compound & space group & case & functional & remark & result \\
\hline
one He atom on free-standing monolayer 1H-MoS2 with a vacancy of one Mo and three of its S neighbours (cut from the upper face) & - & at the saddle point for passage through the sheet & HSE06-D3(BJ) on r2SCAN+rVV10 geometries & the defect has reconstructed, with an atom moved to another site & net spin moment 2 μB; size of the largest atomic moment that opposes the main one (in its PAW sphere) 0.57 μB; size of the largest atomic moment (in its PAW sphere) 0.77 μB; calculated gap between the filled and empty levels at Γ (in a periodic sheet of 77 atoms) 0.75 eV \\
clean GaAs(111)B-2×2 & - & neutral Sn atom on Ga's site, 1.66 nm² cell & r2SCAN+rVV10 & this method missed its lab check & segregation energy from the sixth atomic layer to the second atomic layer (negative if favourable) -0.48 eV; segregation energy from the sixth atomic layer to the fourth atomic layer (negative if favourable) -0.10 eV \\
lone Mg ad-atom on Os(0001) & - & - & DFT-PBEsol & the same calculation in r2SCAN+rVV10 missed its lab check on metal adatoms & adsorption energy from the free atom (negative if bound) -2.723 eV \\
2H-tungsten disulphide & P6$_3$/mmc, #194 & Ti on the W site, 2H polytype, at the measured lattice, charge 0, atom: Ti with 6 S at 2.40 Å, part of the defect & r2SCAN ΔSCF & such values missed their lab check, which had only other elements & initial-state part of the Ti 2p shift (relative to Ti on W's site at charge -2) 1.04 eV \\
a-In-Ga-O (cation ratio In:Ga = 2:1) & - & O atom (bonded to 1 In and 2 Ga; 2.52 Å from the defect) at an O vacancy with one H 2.6 Å away (charge -1; as H on metal; the missing O was bonded to 3 In and 1 Ga; the metals nearest to the vacant site are In at 1.7 Å, Ga at 2.2 Å, In at 2.2 Å, Ga at 2.5 Å and Ga at 3.5 Å) & HSE06 on r2SCAN geometries & such values missed their lab check; a learned potential made the glass; metals trap two of the electrons, and in HSE06 such forms are almost never as stable as charge +1 & quadrupole coupling C_Q of ¹⁷O 6.85 MHz \\
CH2CN adsorbed on Al/Cu-terminated η2-CuAl(001) (axes b < c < a) & - & - & rev-vdW-DF2 & - & shortest bond from adsorbate C to surface Al 2.16 Å; shortest bond from adsorbate N to surface Al 1.96 Å; C-H bond length within the adsorbate 1.10 Å; C-C bond length within the adsorbate 1.39 Å; C-N bond length within the adsorbate 1.18 Å \\
H-passivated Si(100)-2×1 surface made up of H–Si–Si–H dimers & - & band of the symmetric C-H stretch of CH3 bonded to O (2 modes per cell) at the reacting site after the step Si-H* + SiPh(OMe)3 → Si-SiPh(OMe)2* + MeOH, slab model with a cell area of 1.2 nm² & DFT-PBEsol & not checked against measurements; the product may have lower forms; rough, from few k-points & infrared intensity (per cell, summed over both in-plane directions) 150 km/mol \\
m-HfO$_2$(010) between Pt(111) electrodes & - & Hf atom (bonded to 7 O at 2.03 to 2.57 Å; bonded to the added O; 2.9 Å into the monoclinic HfO2(010) from the electrode's outer plane) at interstitial O (1.9 Å into the monoclinic HfO2(010) from the electrode's outer plane) in a stack & PBEsol ΔSCF on r2SCAN geometries & atoms' shifts narrowly missed their lab check; one small model of the interface; the shift's zero is unsure by a few tenths of an eV; the frozen core made Hf's shifts 21% too large in test molecules & core-level Hf 4f binding-energy shift (relative to the mean line 3 to 5.5 Å from the metal in the monoclinic HfO2(010) without the defect) -0.46 eV; initial-state part of the Hf 4f shift (relative to the mean line 3 to 5.5 Å from the metal in the monoclinic HfO2(010) without the defect) -0.23 eV; final-state (screening) part of the Hf 4f shift (relative to the mean line 3 to 5.5 Å from the metal in the monoclinic HfO2(010) without the defect) -0.23 eV \\
In-site-doped InP (F-43m) with 3.1×10²⁰ Pb atoms per cm³ (1.56% of that sublattice) & - & neutral dopant repeated periodically, cell clamped at the dopant-free r2SCAN+rVV10 lattice, SO coupling ignored & LAK on r2SCAN geometries & not checked against measurements; one dopant per cell can't show mixed charge states & number of free carriers per dopant in the host's bands 0.00 \\
OH-terminated bixbyite In$_2$O$_3$(111) with a bridging OH density of 3.4 nm⁻² & - & adsorbed product of the step OH* + EtOH → OEt* + H2O, adsorption density 0.56 nm⁻² & r2SCAN on r2SCAN+rVV10 geometries & the product may have lower forms & shift of the vacuum level by the adsorbate (relative to the adsorbate-free surface) 0.05 eV \\
tetragonal SrTiO$_3$(001) with a TiO$_2$ top layer, originally bare, after O-to-F substitution of 7.4 O per nm² at 2 F per replaced O & - & reaction O(surface) + F2(g) → 2 F(surface) + 1/2 O2(g), in-plane supercell area: 1.21 nm2 & RPBE//r2SCAN+rVV10 & not checked against measurements; a rebuilt layer, which a real surface needn't reach; the slab may be too thin & mean reaction energy (from zero up to this coverage) -4.94 eV \\
La$_2$Si$_2$O$_7$ (amorphous) & - & one Kr atom, most stable site in a single supercell, center 1.35 Å from the nearest unperturbed host atom, shortest guest–host distance d(Kr–O) = 3.02 Å & rev-vdW-DF2 on r2SCAN+rVV10 geometries & not checked against measurements; a learned potential made the glass; bonds of the glass change; counted from a lower form of the glass & solution energy (from the free gas, negative if bound) 0.44 eV \\
AlCl2F adspecies on the Al termination of Ni2Al3(10-11) & - & - & RPBE//rev-vdW-DF2 & the same calculation in rev-vdW-DF2 missed its lab check on binding energies & harmonic free energy of adsorption at 10 Pa (200 °C) -0.62 eV; harmonic free energy of adsorption at 10 Pa (300 °C) -0.36 eV; harmonic free energy of adsorption at 10 Pa (400 °C) -0.10 eV \\
the reaction AlH(CH3)2* → Al(CH3)2* + H* on Al-terminated NiAl(100) & - & - & harmonic transition-state theory on RPBE//rev-vdW-DF2 & - & log10 of the forward rate constant in s⁻¹ (200 °C) 9.4; log10 of the forward rate constant in s⁻¹ (300 °C) 10.1; log10 of the forward rate constant in s⁻¹ (400 °C) 10.6; log10 of the backward rate constant in s⁻¹ (300 °C, per site at unit coverages) 8.1; log10 of the reaction probability per collision from the gas (300 °C) 0.0 \\
monoclinic ZrO$_2$($\bar{1}$11) hydroxylated to 4.5 bridging OH nm⁻² & - & ordered monolayer of the silanetriol C12H28O3Si (O-H* + R-Si(OH)3 → O-Si(OH)2R* + H2O, R = dodecyl) & rev-vdW-DF2 & this kind of calculation missed its lab check; the silanes aren't cross-linked; at one density or more, includes a rearrangement of the surface; at one density or more, protons moved, so the layer isn't quite the equation's product & packing density with the lowest energy per molecule (out of 2.25 and 4.51) 2.25 molecules/nm² \\
polar orthorhombic (Pca21) Hf$_{0.5}$Zr$_{0.5}$O$_2$ with Be on 3.12% of the cation sites and compensating vacancies on 1.56% of the O sites & - & (111) thin film, in-plane biaxial strain -2%, one Zr$_{16}$Hf$_{15}$BeO$_{63}$ quasirandom supercell, homogeneous ferroelectric switching with the path passing through the tetragonal polymorph & r2SCAN+rVV10 & the tetragonal structure is distorted & volume per cation site (at the transition state) 33.02 Å³; calculated band gap (at the transition state) 4.36 eV \\
arsenic selenide & C2/m, #12 & Li interstitial, using elemental reference phases for the atomic chemical potentials & rev-vdW-DF2 with HSE06 band edges & a lower state may be missing; not checked against measurements & formation energy with Fermi level in mid gap -1.60 eV; most stable charge with Fermi level in mid gap 1 e \\
wurtzite AlN & P63mc & B on Al's site next to Mg on Al's site, charge +1, spin 1, about Cs symmetry, nucleus: Mg with 4 N at 1.99 to 2.35 Å, part of the defect, 2.88 Å from the atom with the most spin & DFT-HSE06 & the isotropic part lacks core polarization & principal ²⁵Mg hyperfine value (smallest in size) 2.83 MHz; principal ²⁵Mg hyperfine value (middle in size) 5.06 MHz; principal ²⁵Mg hyperfine value (largest in size) 5.17 MHz \\
molybdenum monocarbide & P$\bar{6}$m2, #187 & Zn on the C site & DFT-r2SCAN & - & Bader charge of Zn -0.22 e; magnetic moment of Zn 0 μB; relaxation volume 10.5 Å³; shortest Zn-Mo distance 2.33 Å; shortest Zn-C distance 2.80 Å \\
a-In-Zn-O (cation ratio In:Zn = 5:1) & - & In atom (bonded to 5 O; to 6 O without the defect; 3.75 Å from the defect) at an O vacancy holding two H (charge +2; as one H on metal and a hydroxyl; the missing O was bonded to 2 In and 1 Zn; nearest metals Zn at 1.9 Å, In at 2.3 Å, In at 2.5 Å, Zn at 2.7 Å and In at 3.4 Å) & LAK on r2SCAN geometries & such values missed their lab check, which had only other elements; a learned potential made the glass & quadrupole coupling C_Q of ¹¹⁵In 187 MHz \\
extra Ni atom in low-density amorphous SiO$_2$ & - & Fermi level at the middle of the band gap & r2SCAN+rVV10 on r2SCAN geometries & not checked against measurements; the glass is a bond-switching model; a higher charge may be more stable & most stable charge state 1 e \\
ordered Hf$_{0.5}$Zr$_{0.5}$O$_2$ & Pc, #7 & W on the Hf site paired with an O self-interstitial, polar orthorhombic phase, Hf and Zr in alternate (001) planes, charge +1, spin 1/2, about C1 symmetry, nucleus: W with 7 O at 1.91 to 2.10 Å, part of the defect, 1.95 Å from the atom with the most spin & r2SCAN on HSE06 geometries & transition-metal guests' couplings missed their lab check; this charge is never the stable one; the isotropic part lacks core polarization; in a test radical the isotropic part was over 25% off the all-electron value & axial ¹⁸³W hyperfine coupling b (A∥ = a + 2b) 1.04 MHz \\
α-cristobalite SiO$_2$ (101) with silanol number α$_{OH}$ = 4.9 nm⁻² (single silanols) & - & C atom (in C10H15Sr; bonded to 3 H and C; one of 5 alike) of reacted Sr(C5Me5)2 (split into C10H15Sr (on O) and C10H16 (with H from the slab, with no bond to the surface)), adsorption density 0.61 nm⁻² & r2SCAN+rVV10 & other products may be lower & shortest bond length C-H 1.09 Å; longest bond length C-H 1.10 Å; bond length C-C 1.50 Å; height above the adsorbate-free surface's top heavy atom 2.6 Å \\
a-In-Zn-O (cation ratio In:Zn = 1:5) & - & In atom (bonded to 5 O; 3.57 Å from the defect) at an O vacancy (charge +2; the missing O was bonded to 1 In and 3 Zn; nearest metals Zn at 2.0 Å, Zn at 2.2 Å, Zn at 2.5 Å, In at 2.6 Å and In at 3.3 Å) & DFT-r2SCAN & not checked against measurements; a learned potential made the glass; without the cell's charged background, about 0.2 eV higher per unit of positive charge; with the core hole its sign may differ & initial-state In 1s binding-energy shift (relative to its element's mean in the defect-free film) 0.01 eV; initial-state In 1s binding-energy shift (relative to the same atom without the defect) 0.03 eV \\
the gas-phase ion-pair formation e⁻ + MoCl2(PMe3) → MoCl(PMe3)⁺ + Cl⁻ + e⁻ & - & - & CCSD(T)//ωB97X-D3(BJ) & not checked against measurements & thermochemical threshold energy at 0 K 7.04 eV \\
bare Pt(111) surface & - & ordered monolayer of the phosphonic acid C11H25O4P (R-PO(OH)2 → RPO3H* + ½ H2, R = 11-hydroxyundecyl) & optB88-vdW on rev-vdW-DF2 geometries & this kind of calculation missed its lab check; at one density or more, includes a rearrangement of the surface & packing density with the lowest energy per molecule (out of 3.75, 4.28 and 5) 5.00 molecules/nm² \\
ordinary Si-Si bond in the interfacial region of SiO$_2$ on relaxed Si$_{0.25}$Ge$_{0.75}$(001) & - & 0.7 Å into the Si0.25Ge0.75 from interface 2, total charge 0, reaction: Si-Si + H2O → Si-OH + H-Si & HSE06 + transition-state theory with a kT/h prefactor & one path at one site in one model; the bonds that change differ from those named; the reactants have a lower arrangement; not checked against measurements & log10 of the zero-point-corrected forward rate per second (at 125 °C) -8.8; log10 of the zero-point-corrected forward rate per second (at 400 °C) 0.3 \\
bare monoclinic HfO2(-111) & - & one impact of a neutral 50 eV Ar atom, incident at 55° from the normal, on a line that passes 1.49 Å from O 0.6 Å below the top and 0.70 Å from Hf 0.9 Å below the top, slab at 0 K & r2SCAN molecular dynamics & one trajectory, not a mean & kinetic energy of the atoms that stay (at the run's end, after 338 fs) 9.53 eV; gain in potential energy (at the run's end, after 338 fs) 12.88 eV; energy carried off by the damping that stands for the surrounding solid (at the run's end, after 338 fs) 11.20 eV \\
HfSe$_2$/In$_2$Te$_3$ heterobilayer with polar α-In$_2$Se$_3$-type In$_2$Te$_3$ & - & 2×2 top layer, 30° interlayer rotation, √3×√3 polar bottom layer strained to fit, its intrinsic dipole pointing away from HfSe$_2$ above its sixfold side & r2SCAN+rVV10 & not checked against measurements & interlayer binding energy 13.27 meV/Å²; interlayer spacing between the facing atomic planes 3.540 Å; electrostatic potential step (vacuum above minus below) -1.054 V; electron transfer from the polar layer to HfSe2 1.41 ×10¹² cm⁻² \\
gas-phase dissociative ionization e⁻ + SnCl3(NMe2) → SnCl3 + NMe2⁺ (rearranged) + 2 e⁻ & - & - & PBE0-D3(BJ)//ωB97X-D3(BJ) & not checked against measurements & thermochemical threshold energy at 0 K 8.21 eV \\
(001)-oriented polar orthorhombic Hf$_{0.5}$Zr$_{0.5}$O$_2$ (space group Pca2_1) between short-circuited (110)-oriented molybdenum electrodes & - & 8 cation planes thick, ordered alloy, bcc Mo strained to fit the film, abrupt single-domain model, polarization counted from cubic fluorite, with Ti in place of the metal of the electrode's first plane at its top interface, polarized toward the top interface, planes counted from the interface that the polarization points away from & r2SCAN+rVV10 & not checked against measurements & mean cation Bader charge in cation plane 7 2.63 e; mean cation Bader charge in cation plane 8 1.88 e \\
an extra Ir atom in amorphous TiSi2O6 & - & charge 0, mean over cells & DFT-r2SCAN & a learned potential made the glass & Bader charge of Ir (at the start of migration) 0.10 e; net spin moment (at the start of migration) 1 μB; distance from Ir to its nearest atom (at the start of migration) 1.89 Å; strain energy of the glass (at the start of migration) 4.12 eV \\